Formula, System, Theory, Remark, Result
amorphous HfO2 with 6.7×10¹⁴ OH/cm², "reaction O-[C3H9Si]* + HfCp(OMe)3 → O-Hf(C5H5)(OMe)2* + [C3H9Si]OMe (HfCp(OMe)3 = (cyclopentadienyl)trimethoxohafnium) at a full inhibitor layer of (dimethylamino)trimethylsilane (bound by SiMe3(NMe2) + H* → SiC3H9* + C2H7N; 2.5 per nm²), less one molecule per cell,, 1.19 nm² cell", ωB97M-V//r²SCAN+rVV10, not checked against measurements; one patch of a glass that a learned potential made, E(adsorbed products) − E(separated reactants) -1.48 eV; reaction energy from the separated reactants to the separated products -1.31 eV
bare TiN(100), "dimethylbis(methylcyclopentadienyl)hafnium adsorbed, 1.78 nm² cell", RPBE//r²SCAN+rVV10, not checked against measurements, molecular ΔE_ads (negative for binding) 0.58 eV
"O-precovered Ru(0001) (θ = 0.25 ML, hcp hollows, 2×2 structure)", "reaction [C4H9S]* + MoO2Cl2 → Cl* + [C4H9S]MoO2Cl at a full inhibitor layer of butanethiol (bound by BuSH → C4H9S* + ½ H2; 5.7 per nm²), 1.76 nm² cell", r²SCAN+rVV10, not checked against measurements, E(adsorbed products) − E(separated reactants) 0.57 eV; reaction energy from the separated reactants to the separated products 0.43 eV
a-Si3N4 with an areal density of 4.3 per nm² for NH2 and 4.3 per nm² for NH, "HfCl4 adsorbed on a full inhibitor layer of pinacolborane (bound by HBpin + H* → BC6H12O2* + H2; 1.7 per nm²), less one molecule per cell,, 1.16 nm² cell, gas at 10 Pa", transition-state theory on optB88-vdW//r²SCAN+rVV10, not checked against measurements; one patch of a glass that a learned potential made; the slab has a lower form; with estimated vibrations, "log10 of the equilibrium fractional coverage by the intact molecule at 250 °C, ignoring reactions 0.0"